Task: estimate the r2SCAN result for intermetallic Ca2InAl (P4/mmm).
Answer: absorptive part of the interband relative permittivity at 3 eV 8.2 and absorptive part of the interband relative permittivity at 5 eV 5.0

Q: What does r²SCAN+rVV10 give for SrPtTe (P63/mmc)?
A: The absorptive part of the interband relative permittivity at 3 eV is 9.4 and the absorptive part of the interband relative permittivity at 5 eV is 5.2.

Q: What does r²SCAN+rVV10 give for the calcium scandium hafnium antimonide Ca2ScHfSb4 (P2/m)?
A: The absorptive part of the interband relative permittivity at 0.5 eV is 18, the absorptive part of the interband relative permittivity at 0.75 eV is 14, the absorptive part of the interband relative permittivity at 1 eV is 13, the absorptive part of the interband relative permittivity at 1.25 eV is 17, the absorptive part of the interband relative permittivity at 1.5 eV is 14 and the absorptive part of the interband relative permittivity at 2 eV is 11.

Q: What does r2SCAN give for intermetallic Ag2Au3Al (Cmmm)?
A: The absorptive part of the interband relative permittivity at 0.5 eV is 81, the absorptive part of the interband relative permittivity at 0.75 eV is 51, the absorptive part of the interband relative permittivity at 1 eV is 32, the absorptive part of the interband relative permittivity at 1.25 eV is 18, the absorptive part of the interband relative permittivity at 1.5 eV is 11 and the absorptive part of the interband relative permittivity at 2 eV is 7.8.

Q: What does r2SCAN give for intermetallic CaMg5Pt2 (Immm)?
A: The absorptive part of the interband relative permittivity at 0.5 eV is 83, the absorptive part of the interband relative permittivity at 0.75 eV is 44, the absorptive part of the interband relative permittivity at 1 eV is 31, the absorptive part of the interband relative permittivity at 1.25 eV is 22, the absorptive part of the interband relative permittivity at 1.5 eV is 17 and the absorptive part of the interband relative permittivity at 2 eV is 10.

Task: estimate the r2SCAN result for the titanium copper aluminum nitride Ti3CuAl2N (Fd-3m).
Answer: absorptive part of the interband relative permittivity at 0.5 eV 54, absorptive part of the interband relative permittivity at 0.75 eV 44, absorptive part of the interband relative permittivity at 1 eV 41, absorptive part of the interband relative permittivity at 1.25 eV 25, absorptive part of the interband relative permittivity at 1.5 eV 22 and absorptive part of the interband relative permittivity at 2 eV 22

Task: estimate the r2SCAN result for intermetallic Ga3Al (I4/mmm).
Answer: absorptive part of the interband relative permittivity at 3 eV 4.0 and absorptive part of the interband relative permittivity at 5 eV 0.78

Task: estimate the r2SCAN result for the vanadium ruthenium silicide V12RuSi3 (Pmmm).
Answer: absorptive part of the interband relative permittivity at 3 eV 20 and absorptive part of the interband relative permittivity at 5 eV 10

Q: What does r2SCAN give for the rhodium silver silicide Rh2AgSi (P4/mmm)?
A: The absorptive part of the interband relative permittivity at 3 eV is 15 and the absorptive part of the interband relative permittivity at 5 eV is 5.6.

Q: What does r2SCAN give for ZrMn2BC (Cmcm)?
A: The absorptive part of the interband relative permittivity at 0.5 eV is 71, the absorptive part of the interband relative permittivity at 0.75 eV is 54, the absorptive part of the interband relative permittivity at 1 eV is 36, the absorptive part of the interband relative permittivity at 1.25 eV is 33, the absorptive part of the interband relative permittivity at 1.5 eV is 29 and the absorptive part of the interband relative permittivity at 2 eV is 25.

Task: estimate the r2SCAN result for the hafnium zirconium antimonide HfZrSb (Pnma).
Answer: absorptive part of the interband relative permittivity at 3 eV 14 and absorptive part of the interband relative permittivity at 5 eV 8.9

Task: estimate the r2SCAN result for intermetallic SrGaSn (P3m1).
Answer: absorptive part of the interband relative permittivity at 3 eV 15 and absorptive part of the interband relative permittivity at 5 eV 6.1

Q: What does r2SCAN give for intermetallic Ca6Ni2Cu (Immm)?
A: The absorptive part of the interband relative permittivity at 0.5 eV is 70, the absorptive part of the interband relative permittivity at 0.75 eV is 57, the absorptive part of the interband relative permittivity at 1 eV is 28, the absorptive part of the interband relative permittivity at 1.25 eV is 20, the absorptive part of the interband relative permittivity at 1.5 eV is 17 and the absorptive part of the interband relative permittivity at 2 eV is 9.8.

Task: estimate the r2SCAN result for Sr3Mg7Ga4 (C2/m).
Answer: absorptive part of the interband relative permittivity at 3 eV 10 and absorptive part of the interband relative permittivity at 5 eV 3.0

Task: estimate the r2SCAN result for Mg2Rh3Sb (P-3m1).
Answer: absorptive part of the interband relative permittivity at 3 eV 11 and absorptive part of the interband relative permittivity at 5 eV 7.5

Task: estimate the r²SCAN+rVV10 result for the platinum telluride Pt3Te8 (R-3).
Answer: absorptive part of the interband relative permittivity at 0.5 eV 118, absorptive part of the interband relative permittivity at 0.75 eV 51, absorptive part of the interband relative permittivity at 1 eV 34, absorptive part of the interband relative permittivity at 1.25 eV 28, absorptive part of the interband relative permittivity at 1.5 eV 24 and absorptive part of the interband relative permittivity at 2 eV 18

Q: What does r2SCAN give for intermetallic Ni6RhPd (P4/mmm)?
A: The absorptive part of the interband relative permittivity at 3 eV is 11 and the absorptive part of the interband relative permittivity at 5 eV is 4.8.

Q: What does r2SCAN give for the strontium gold germanide SrAu4Ge2 (C2/m)?
A: The absorptive part of the interband relative permittivity at 3 eV is 11 and the absorptive part of the interband relative permittivity at 5 eV is 6.3.

Q: What does r2SCAN give for Zr2CoPTe (P63/mmc)?
A: The absorptive part of the interband relative permittivity at 3 eV is 18 and the absorptive part of the interband relative permittivity at 5 eV is 9.9.

Q: What does r2SCAN give for CaCu4Au8 (I4/mmm)?
A: The absorptive part of the interband relative permittivity at 3 eV is 8.7 and the absorptive part of the interband relative permittivity at 5 eV is 4.6.

Q: What does r2SCAN give for the strontium indium aluminum silicide Sr3InAlSi2 (Imm2)?
A: The absorptive part of the interband relative permittivity at 3 eV is 13 and the absorptive part of the interband relative permittivity at 5 eV is 5.3.

Task: estimate the r2SCAN result for YScAu6 (Pmm2).
Answer: absorptive part of the interband relative permittivity at 3 eV 9.1 and absorptive part of the interband relative permittivity at 5 eV 9.0

Task: estimate the r2SCAN result for the zirconium zinc antimonide ZrZnSb2 (P4/mmm).
Answer: absorptive part of the interband relative permittivity at 3 eV 14 and absorptive part of the interband relative permittivity at 5 eV 11

Task: estimate the r2SCAN result for intermetallic Sr4ScIn5 (P4/mmm).
Answer: absorptive part of the interband relative permittivity at 0.5 eV 72, absorptive part of the interband relative permittivity at 0.75 eV 27, absorptive part of the interband relative permittivity at 1 eV 18, absorptive part of the interband relative permittivity at 1.25 eV 18, absorptive part of the interband relative permittivity at 1.5 eV 17 and absorptive part of the interband relative permittivity at 2 eV 14